crystal  symmetry  case  theory  remark  result  experiment
cubic BeZnB (beryllium zinc boride)  F-43m, No. 216  -  AM05  -  density of states N(E) averaged over approximately E_F ± 0.2 eV 0.265 states/eV per atom; mean Fermi velocity ⟨v_F⟩ 9.941 10⁵ m/s; Hill-averaged shear modulus G_H 93.31 GPa; aggregate Young's modulus Y (VRH) 229.8 GPa; elastic constant C11 262.4 GPa; elastic constant C12 82.85 GPa  -
tetragonal intermetallic Zr3AgZn2  P4/mmm, No. 123  +1.6% biaxial strain in the (001) plane  DFT (PBEsol)  -  density of states N(E) averaged over approximately E_F ± 0.2 eV 0.705 states/eV per atom; strain energy per atom 2.042 meV/atom; mean biaxial stress (tension positive) 1.046 GPa  -
orthorhombic TaNbV2N4 (tantalum niobium vanadium nitride)  Pmm2, No. 25  -  optPBE-vdW  -  density of states N(E) averaged over approximately E_F ± 0.2 eV 0.126 states/eV per atom  -
tetragonal Zr2VC2N  I4/mmm, No. 139  -  DFT-LDA  -  density of states N(E) averaged over approximately E_F ± 0.2 eV 0.591 states/eV per atom; spin polarization near E_F 12.15 %; highest spin moment of any atom 0.171 Bohr magnetons  -
monoclinic Ag2CdGeSeSTe2  Cm, No. 8  -  DFT (PBEsol)  -  density of states N(E) averaged over approximately E_F ± 0.2 eV 0.071 states/eV per atom; Hill-averaged shear modulus G_H 14.44 GPa; aggregate Young's modulus Y (VRH) 39.53 GPa; Voigt-Reuss-Hill Poisson ratio ν_VRH 0.369; longitudinal wave velocity of the polycrystalline aggregate 3.454 km/s; speed of sound (shear waves, polycrystal) 1.575 km/s  -
YRhPdZn  F-43m  -  optB88-vdW  -  density of states N(E) averaged over approximately E_F ± 0.2 eV 0.518 states/eV per atom; mean Fermi velocity ⟨v_F⟩ 4.277 10⁵ m/s  -
orthorhombic Mn2C (manganese carbide)  Pnnm, No. 58  -  PBEsol+SOC  -  density of states N(E) averaged over approximately E_F ± 0.2 eV 0.586 states/eV per atom; highest spin moment of any atom 2.317 Bohr magnetons; largest magnitude of the atomic orbital moment μ_L 0.023 Bohr magnetons  -
tetragonal BiAlPAs  P-4m2, No. 115  on the lattice of TlAlPAs  rMS-RPBEl  -  density of states N(E) averaged over approximately E_F ± 0.2 eV 0.179 states/eV per atom  -
orthorhombic HfZr2C (hafnium zirconium carbide)  Cmmm, No. 65  -  PBEsol+SOC  -  density of states N(E) averaged over approximately E_F ± 0.2 eV 0.606 states/eV per atom  -
TiTaAlC  P63mc  -  DFT-LDA  -  density of states N(E) averaged over approximately E_F ± 0.2 eV 0.329 states/eV per atom  -
hexagonal Ni2GaSb (nickel gallium antimonide)  P-6m2, No. 187  on the lattice of Ni2SnSb  r2SCAN meta-GGA  -  density of states N(E) averaged over approximately E_F ± 0.2 eV 0.558 states/eV per atom; mean Fermi velocity ⟨v_F⟩ 6.254 10⁵ m/s; isotropically averaged Drude plasma energy 6.332 eV; ω_p (basal plane) 7.072 eV; c-axis unscreened plasma energy 4.501 eV; mean ρ_0 × λ over crystal directions 9.041 10⁻¹⁶ Ω m²  -
trigonal ZrSnSe2Te2  P3m1, No. 156  on the lattice of ZrTiSe2Te2  vdW-DF2  -  density of states N(E) averaged over approximately E_F ± 0.2 eV 0.402 states/eV per atom  -
WC-type RuB  -  -  HSE06 hybrid DFT  -  density of states N(E) averaged over approximately E_F ± 0.2 eV 0.189 states/eV per atom; mean Fermi velocity ⟨v_F⟩ 9.504 10⁵ m/s  -
tetragonal intermetallic TiIrRhIn  I-4m2, No. 119  -  DFT (PBEsol)  -  density of states N(E) averaged over approximately E_F ± 0.2 eV 0.301 states/eV per atom; mean Fermi velocity ⟨v_F⟩ 6.320 10⁵ m/s  -
D019 Fe3Sn  P63/mmc  +0.5% uniaxial strain along [1-100]  HSE06 hybrid DFT  -  density of states N(E) averaged over approximately E_F ± 0.2 eV 0.314 states/eV per atom; spin polarization near E_F -23.52 %; highest spin moment of any atom 3.079 Bohr magnetons; strain energy per atom 0.108 meV/atom; applied uniaxial stress (σ > 0 for tension) 0.529 GPa  unstrained Fe3Sn (D0_19, P63/mmc): ordered moment 2.27 μB (for Fe, 77 K)
tetragonal intermetallic NbRuPtAl  I-4m2, No. 119  -  DFT (PBEsol)  -  density of states N(E) averaged over approximately E_F ± 0.2 eV 0.389 states/eV per atom; mean Fermi velocity ⟨v_F⟩ 3.179 10⁵ m/s; Hill-averaged shear modulus G_H 69.33 GPa; aggregate Young's modulus Y (VRH) 189.6 GPa; elastic constant C11 284.0 GPa; elastic constant C12 233.1 GPa  -
trigonal V4In2CO  P-3m1, No. 164  -  SOGGA  -  density of states N(E) averaged over approximately E_F ± 0.2 eV 0.755 states/eV per atom  -
orthorhombic intermetallic CoCuPt8  Cmmm, No. 65  -  HSEsol  -  density of states N(E) averaged over approximately E_F ± 0.2 eV 0.526 states/eV per atom; spin polarization near E_F -31.65 %; highest spin moment of any atom 2.431 Bohr magnetons  -
trigonal Sc2Zr3N4 (scandium zirconium nitride)  P-3m1, No. 164  -  DFT (PBEsol)  doubtful  density of states N(E) averaged over approximately E_F ± 0.2 eV 0.407 states/eV per atom  -
tetragonal intermetallic Au4Zn  I4/mmm, No. 139  -  DFT-LDA  -  density of states N(E) averaged over approximately E_F ± 0.2 eV 0.281 states/eV per atom  -
orthorhombic intermetallic Ir2Ni  Immm, No. 71  -  r2SCAN meta-GGA  -  density of states N(E) averaged over approximately E_F ± 0.2 eV 1.051 states/eV per atom; mean Fermi velocity ⟨v_F⟩ 3.849 10⁵ m/s; isotropically averaged Drude plasma energy 6.288 eV; mean ρ_0 × λ over crystal directions 6.110 10⁻¹⁶ Ω m²  -
rhombohedral CoNiO3 (cobalt nickel oxide)  R-3, No. 148  -  PBEsol+SOC  -  density of states N(E) averaged over approximately E_F ± 0.2 eV 0.446 states/eV per atom; highest spin moment of any atom 0.790 Bohr magnetons; largest magnitude of the atomic orbital moment μ_L 0.057 Bohr magnetons  -
tetragonal InGaS2 (indium gallium sulfide)  I4/mcm, No. 140  -  r2SCAN meta-GGA  -  density of states N(E) averaged over approximately E_F ± 0.2 eV 0.047 states/eV per atom  -
tetragonal V4NbC4 (vanadium niobium carbide)  I4/m, No. 87  -  HSE06 hybrid DFT  -  density of states N(E) averaged over approximately E_F ± 0.2 eV 0.475 states/eV per atom  -